DFT results

Calculations on a lone copper adatom at an A step on Cu(111) whose edge has titanium in every second site with transition-state theory on PBEsol (remark: the same calculation in r2SCAN+rVV10 missed its lab check on barriers; the added element's arrangement is assumed; the prefactor is assumed, and may be tenfold off; only a scale, as the barrier is under 3 kT) yield a step-edge exchange rate per path for adatom descent at 400 °C of 1.6e+11 s⁻¹.

Calculations on a single Ir adatom at an A step (with a square microfacet), with Ru in every second site of its edge, of Ir(111) with transition-state theory on PBEsol (remark: the same calculation in r2SCAN+rVV10 missed its lab check on barriers; the added element's arrangement is assumed; the prefactor is assumed, and may be tenfold off) yield a step-edge exchange rate per path for adatom descent at 25 °C of 6.5e+06 s⁻¹, a step-edge exchange rate per path for adatom descent at 100 °C of 8.9e+07 s⁻¹, a step-edge exchange rate per path for adatom descent at 250 °C of 1.8e+09 s⁻¹ and a step-edge exchange rate per path for adatom descent at 400 °C of 9.2e+09 s⁻¹.

Calculations on a single Ir atom adsorbed at the B step edge (triangular microfacet) of Ru(0001) with transition-state theory on PBEsol (remark: the same calculation in r2SCAN+rVV10 missed its lab check on barriers; the prefactor is assumed, and may be tenfold off) yield a step-edge exchange rate per path for adatom descent at 25 °C of 340 s⁻¹, a step-edge exchange rate per path for adatom descent at 100 °C of 34000 s⁻¹, a step-edge exchange rate per path for adatom descent at 250 °C of 6.2e+06 s⁻¹ and a step-edge exchange rate per path for adatom descent at 400 °C of 1.1e+08 s⁻¹.